First-principles data

Q: What does PBEsol give for Cu(Pd) in Cr3PdN (R-3m, rhombohedral) (site fraction 1/7)?
A: The electronic DOS in a window of about ±0.4 eV centered on the Fermi energy is 1.263 states/eV per atom, the spin polarization around the Fermi energy is -0.07 % and the net μ_spin per cell is 0.117 μB.

Q: What does PBEsol give for Bi(Cr) in L12 CrPt3 (Pm-3m, cubic) (site fraction 1/8)?
A: The electronic DOS in a window of about ±0.4 eV centered on the Fermi energy is 1.083 states/eV per atom, the spin polarization around the Fermi energy is 57.44 % and the highest spin magnetic moment among all atomic sites is 2.876 μB.

Task: estimate the HSE06 result for Pb(Pt) in CaPt2O4 (P42/mmc, tetragonal) (site fraction 1/8).
Answer: substitution energy E_sub -0.07 eV

Task: estimate the OFR2 result for As substituting for N (next to 1 Ta and 5 Zr) in Zr5TaN6 (Pm) (1 in 12).
Answer: electronic DOS in a window of about ±0.4 eV centered on the Fermi energy 0.340 states/eV per atom

Task: estimate the r2SCAN result for BaRh4Sn6(001) surface (I-42m, tetragonal) (thickness t = 4.8 Å).
Answer: surface formation energy 1.02 J/m²

Q: What does LDA give for U2Co2Al(100) surface (P4/mbm, tetragonal) (thickness t = 14.0 Å) (remark: doubtful: it includes the strain energy of another functional's geometry)?
A: The surface formation energy is 2.49 J/m².

Task: estimate the HSE06 result for V(Cd)⁰ (next to 1 S and 3 Se) in Cd5SSe4 (I-4, tetragonal) (cell size N_atoms = 30).
Answer: computed widest band gap in the vicinity of the Fermi level 1.335 eV, computed E_LUMO − E_HOMO 0.000 eV and highest spin magnetic moment among all atomic sites 0.410 μB

Q: What does LDA give for KZnP(11-20) surface (P-6m2, hexagonal) (thickness t = 12.1 Å)?
A: The ionization energy is 3.75 eV.

Task: estimate the LDA result for In(Ga) (site 1 of 4) in Ga6P5Sb (Cm, monoclinic) (site fraction 1/18) (remark: doubtful: it includes the strain energy of another functional's geometry).
Answer: substitution energy E_sub 0.27 eV

Task: estimate the HSE06 result for scheelite-type erbium vanadate(001) surface (thickness t = 11.0 Å).
Answer: electron affinity χ 4.13 eV

Task: estimate the SevenNet-l3i5 (machine-learned potential) result for Co3Ga2Ge2 (Immm, orthorhombic).
Answer: isotropic shear modulus μ (Hill approximation) 41.61 GPa, isotropic Young's modulus in the Voigt–Reuss–Hill (VRH) scheme 113.2 GPa and ν (Hill average) 0.360

Task: estimate the TASK result for Cu(i)⁰ in LaMnSbO6 (P312, trigonal) (cell size N_atoms = 27).
Answer: net μ_spin per cell 10 μB and highest spin magnetic moment among all atomic sites 3.309 μB

Q: What does WC give for L12 AgCu3(111) surface (Pm-3m, cubic) (thickness t = 6.4 Å) (remark: doubtful: the k-mesh, or the interpolation on it, may be too coarse)?
A: The electronic DOS in a window of about ±0.2 eV centered on the Fermi energy is 0.581 states/eV per atom.

Q: What does HSE06 give for the (101) surface of Ca5Mg4Y (P4/mmm) (7.6 Å film) (remark: doubtful: it includes the strain energy of another functional's geometry)?
A: The surface formation energy is 0.66 J/m².

Q: What does PBEsol give for Au substituting for Ni in Nb5Ni4P4 (P-1) (1 in 8)?
A: The electronic DOS in a window of about ±0.4 eV centered on the Fermi energy is 0.465 states/eV per atom.

Task: estimate the BLYP result for a neutral Co interstitial in Cs2CoS2F (P-3m1) (24-atom cell, from the pure elements) (remark: doubtful: it includes the strain energy of another functional's geometry).
Answer: formation energy 2.05 eV

Task: estimate the vdW-DF2 result for anti-K2NiF4-type K4OBr2(100) surface (thickness t = 5.1 Å).
Answer: ionization energy 3.16 eV

Task: estimate the LDA result for ScMo2In4 (I4/mmm, tetragonal).
Answer: electronic DOS in a window of about ±0.4 eV centered on the Fermi energy 0.580 states/eV per atom

Q: What does PBEsol give for YAl (Pm-3m)?
A: The heat of formation is -0.44 eV atom⁻¹.

Task: estimate the HSE06 result for RbAu3Sn (R3m, rhombohedral).
Answer: computed E_gap 0.21 eV

Q: What does vdW-DF2 give for Tl5Cl3Br2 (C2/m, monoclinic)?
A: The harmonic average of the effective mass of holes over crystal directions is 0.582 m₀.

Q: What does LDA give for As substituting for Ti in Ti2C (Fd-3m) (1 in 32) (remark: doubtful: it includes the strain energy of another functional's geometry)?
A: The substitution energy E_sub is 3.05 eV.

Q: What does HSEsol give for V(Nb)⁰ (site 2 of 2) in Ti4Nb3Pd (Pmmm, orthorhombic) (cell size N_atoms = 32)?
A: The electronic DOS in a window of about ±0.4 eV centered on the Fermi energy is 0.986 states/eV per atom.

Q: What does HSE06 give for Cl(Se) (site 5 of 5) in NbW3Se5Te3 (P1, triclinic) (site fraction 1/10)?
A: The electronic DOS in a window of about ±0.4 eV centered on the Fermi energy is 0.269 states/eV per atom.